[r2SCAN] H solute at the Σ9 (221)[11̄0] STGB in fcc Ir, interstitial solute, areal density 1.13 nm⁻²: shortest H-Ir distance = 1.72 Å, Bader charge of the H solute = -0.05 e, expansion normal to the boundary, relative to the clean one = 0.02 Å